Simulation summary

Q: What does PET-OMat-S (machine-learned potential) give for Ir3Au in P4/mmm?
A: The lowest ω_opt(Γ) (< 0 if imaginary) is 70.97 cm-1.